First-principles data

When orthorhombic lutetium fluoride is calculated with DFT (r2SCAN), the modulus of elasticity in shear is 45 GPa and the modulus of elasticity is 113 GPa.
When Ti4TaN5 (space group P-6m2) is calculated with DFT (r2SCAN), the modulus of elasticity in shear is 207 GPa and the modulus of elasticity is 506 GPa.
When the lithium palladium cadmium germanide Li4PdCdGe2 (space group P-4m2, No. 115) is calculated with DFT (r2SCAN), the modulus of elasticity in shear is 35 GPa and the modulus of elasticity is 87 GPa.
When CrV$_{4}$N$_{5}$ (space group P$\bar{6}$m2, #187) is calculated with DFT-PBE, the modulus of elasticity in shear is 262.1 GPa and the modulus of elasticity is 625 GPa.
When ReNBr$_{3}$ (space group P$\bar{1}$, #2) is calculated with r2SCAN+rVV10, the modulus of elasticity in shear is 9 GPa and the modulus of elasticity is 23 GPa.
We ran DFT (r2SCAN) on MgBe$_{4}$B$_{3}$ (space group P4/mmm, #123) and found that its modulus of elasticity in shear is 128 GPa and its modulus of elasticity is 295 GPa.
When CsNaBe$_{2}$F$_{6}$ (space group I4/mmm, #139) is calculated with DFT (r2SCAN), the modulus of elasticity in shear is 14.6 GPa and the modulus of elasticity is 37.6 GPa.
We ran DFT (r2SCAN) on AuNbS2 (space group P-6m2) and found that its modulus of elasticity in shear is 49 GPa and its modulus of elasticity is 128 GPa.